Calculated properties

| compound | space group | case | functional | remark | result |
|---|---|---|---|---|---|
| Cd$_{2}$MgTe$_{3}$ | I$\bar{4}$m2 | - | HSE06 hybrid DFT | - | calculated E$_{g}$^dir 2.09 eV; calculated band gap including spin-orbit coupling 1.80 eV |
| SnBa$_{3}$N | Imma | - | r2SCAN meta-GGA | - | largest local moment 0.34 μ_B; μ$_{0M}$ 0.01 T; absolute spin polarisation at the Fermi level 39 % |
| Ho$_{4}$SiTe$_{3}$ | Cmmm | - | r²SCAN+rVV10 | - | mass density 8.12 g/cm3; energy relative to competing phases 6 meV per atom; Fermi-level density of states 0.37 per eV per atom |
| actinium(III) oxide (Ac$_{2}$O$_{3}$) | P$\bar{3}$m1 | - | G0W0 with the Bethe-Salpeter equation (from r²SCAN) | estimated for the indirect exciton, with the direct one at 5.04 eV | calculated optical band gap (G0W0-BSE) 4.78 eV |
| CdBiRbTe$_{3}$ (021) surface | Cmcm | - | r²SCAN+rVV10 | - | surface energy σ 0.3 J/m² |
| Pd2MnAl | I4/mmm | - | DFT (PBEsol) | - | formation enthalpy -0.5 eV/atom |
| CuPd$_{6}$Sb | C2/m | - | r2SCAN meta-GGA | - | formation enthalpy -0.2 eV/atom |
| Zr5Ga3 | I4/mcm | (411) surface | r2SCAN meta-GGA | - | surface energy σ 1.8 J/m² |